r²SCAN with HSE06 band edges run on Cu2BeSiS4 in I-42m finished: p type limit above valence band = 0.17 eV, n type limit below conduction band = 1.88 eV
r²SCAN with HSE06 band edges run on BaZnGaF7 in P21/c (remark: only lower bounds) finished: p type limit above valence band = 0.74 eV, n type limit below conduction band = 1.48 eV
r²SCAN with HSE06 band edges run on 15R-SiC finished: p type limit above valence band = -0.66 eV, n type limit below conduction band = -1.64 eV
r²SCAN with HSE06 band edges run on AgCu2PSe4 in I-42m, tetragonal (remark: only lower bounds) finished: p type limit above valence band = -0.74 eV, n type limit below conduction band = 0.82 eV
r²SCAN with HSE06 band edges run on RbGaCr2O8 in C2/m, monoclinic (remark: only lower bounds) finished: p type limit above valence band = 1.23 eV, n type limit below conduction band = 0.13 eV
r²SCAN+rVV10 with HSE06 band edges run on Ge2TeSe in R3m finished: p type limit above valence band = -0.79 eV, n type limit below conduction band = 0.43 eV
r²SCAN with HSE06 band edges run on Sc6WO12 in R-3, rhombohedral (remark: only lower bounds) finished: p type limit above valence band = 1.87 eV, n type limit below conduction band = 0.69 eV
r²SCAN with HSE06 band edges run on brookite (TiO2) finished: p type limit above valence band = 1.65 eV, n type limit below conduction band = -0.44 eV